BEEF-vdW run on Mg4ZnS2Te3 (space group Imm2) finished: formation energy = -1.00 eV per atom
PET-OMat-S (machine-learned potential) run on CaSc2Rh3 (space group P4/mmm) (remark: without LO-TO splitting) finished: highest phonon wavenumber at q = 0 (without LO–TO splitting) = 282 1/cm
HSE12 run on Ni3AgAu2In6 (space group R-3), +4.5% equibiaxial strain in (0001) finished: volume = 21.0 A^3/atom
GGA-PBEsol run on Zn3HgS3Se (space group Amm2) finished: volume = 21.4 A^3/atom
GGA-PBEsol run on Mo2IrRh (space group P4/mmm) finished: ρ_0λ averaged over transport directions = 7.345 10⁻¹⁶ Ω m², ρλ perpendicular to the c-axis = 6.996 10⁻¹⁶ Ω m², ρλ along the c-axis = 8.159 10⁻¹⁶ Ω m², ν_VRH = 0.259, longitudinal sound speed in the polycrystalline material = 6.338 km/s, shear sound speed (polycrystalline) = 3.617 km/s
HSE06+BSE run on SiO2 (space group C2221) finished: ground-state direct-exciton binding energy = 1.293 eV, BSE refractive index at 589 nm = 1.543 [observed: SiO2 (phase not stated): refractive index 1.55 (average index); SiO2 (α-quartz, P3121): exciton binding energy 0.6 eV (single crystal, approximate, absorption edge minus first exciton peak)]
GGA-PBEsol run on Sr2Cu2TiSe5 (space group C2/m) (remark: without LO-TO splitting) finished: highest phonon wavenumber at q = 0 (without LO–TO splitting) = 229 1/cm
BEEF-vdW run on SrCu2Te2 (space group P-3m1) finished: volume = 26.8 A^3/atom